## Cd5ZnS3Se3 (P3m1), -2.25% biaxial strain in the (10-10) plane
MACE-MPA-0 (machine-learned potential) results
E(ε) − E(0): 5.726 meV atom⁻¹
average in-plane stress (tensile positive): -1.492 GPa

## HfMn4W (F-43m), [111] axis strained by +4.5%, remaining dimensions unchanged
r2SCAN meta-GGA results
σ_uniaxial (tensile > 0): 15.14 GPa

## Au2GaMg (Fm-3m)
HSE06 hybrid DFT results
ΔE_f: -0.39 eV/atom

## Ge6Se8Sn (R-3), +2.4% shear deformation between [1-100] and [0001]
HSE06 hybrid DFT results
calculated energy band gap: 0.85 eV

## TaPd (P4/nmm), +2% uniaxial strain along [100], other dimensions held
PET-OMat-S (machine-learned potential) results
E(ε) − E(0): 4.678 meV atom⁻¹
σ_uniaxial (tensile > 0): 4.364 GPa

## AlCo4Mn2Sn (R-3m)
optPBE-vdW results
average volume per atom: 12.6 Å^3/atom

## MgPb4Se3Te2 (R-3m)
HSE06 hybrid DFT results
calculated direct gap E_g,dir: 1.107 eV
harmonic average of the effective mass of holes over crystal directions: 0.162 m_e

## Al5Rh2Ta (I4/mmm)
MS-PBEl results
ΔE_f: -0.70 eV/atom

## dicobalt germanide (Pnma), nonmagnetic calculation
HSE06 hybrid DFT results
density of electronic states g(E) within roughly 0.4 eV on either side of the Fermi level: 0.420 states/eV per atom

## HfI2O (R3m)
TASK results
strong-absorption onset (α = 10 μm⁻¹): 3.476 eV
optical reflectance for 589 nm light: 20.25 %
refractive index at 589 nm: 2.620
optical extinction coefficient at a wavelength of 589 nm: 0.190
refractive index at 193 nm: 2.176
optical extinction coefficient at a wavelength of 193 nm: 1.264

## AgBiCsRb (P21/m)
optB88-vdW results
average volume per atom: 40.9 Å^3/atom

## Cd3S2Te4Zn3 (P3m1)
HSE06 hybrid DFT results
ΔE_f: -0.61 eV/atom